First-principles data

RPBE predicts that grain-boundary diffusion of Si in the bcc W Σ13 (510)[001] symmetric tilt boundary (remark: the same calculation in r2SCAN missed its lab check) has a segregation energy from its most stable site in bulk W (negative if bound) of -1.89 eV.